{"formula": "Al(CH3CH(CH2)CH3)3 adsorbed on Al-terminated RuAl(100) precovered with 1.2 dmbd per nm²", "case": "1.61 nm² cell, dmbd: 2,3-dimethylbutadiene", "xc": "rev-vdW-DF2", "largest Al-C bond length inside the adsorbate [Å]": 2.00, "longest C-C bond length in the adsorbate [Å]": 1.54}